DFT results

VS$_2$N$_3$Cl$_2$ (P$\bar{1}$) was studied in r2SCAN+D3(BJ), where its harmonic mean of the directional hole effective masses equals 3.820 m₀. Ca$_2$HgI$_4$ (R$\bar{3}$m) was studied in r2SCAN+rVV10, where its harmonic mean of the directional hole effective masses equals 4.727 m₀. Within HSE, Mg$_2$SiGeP$_2$As$_2$ (C2) is found to have a harmonic mean of the directional hole effective masses of 0.300 m₀ and a mixing energy relative to MgSiPAs and MgGePAs in the I212121 structure of -0.214 meV/atom. Within r2SCAN+rVV10, an atomically thin sheet of TlAsS$_2$ (P$\bar{1}$) (2 layers) is found to have a harmonic mean of the directional hole effective masses of 0.902 m₀. Within SCAN+rVV10, CsNaMgO2 (C2/c) (remark: doubtful) is found to have a harmonic mean of the directional hole effective masses of 3.585 m₀. Within LDA, Rb$_2$TeCl$_2$Br$_4$ (I4/m) is found to have a harmonic mean of the directional hole effective masses of 1.409 m₀. InAl$_5$PAs$_5$ (Cm) was studied in TPSS, where its harmonic mean of the directional hole effective masses equals 0.279 m₀. Within rVV10, an atomically thin sheet of SiBiTe$_3$ (R$\bar{3}$) (1 layer) is found to have a harmonic mean of the directional hole effective masses of 0.798 m₀. Within HSE, NaLiMn$_2$Cl$_6$ (R3) (remark: doubtful) is found to have a harmonic mean of the directional hole effective masses of 2.954 m₀. A sheet of TiSnPtS6 (R3) (3 layers) was studied in rVV10, where its harmonic mean of the directional hole effective masses equals 2.778 m₀. Within r2SCAN+D3(BJ), TlAu$_3$O$_6$ (C2/m) is found to have a harmonic mean of the directional hole effective masses of 1.272 m₀. PtSiS (Pca2$_1$) was studied in EV93, where its harmonic mean of the directional hole effective masses equals 0.414 m₀.